La6IrCoPt2 (space group R3) / r2SCAN+rVV10 / density of states within about 0.4 eV of the Fermi level: 0.757 states/eV per atom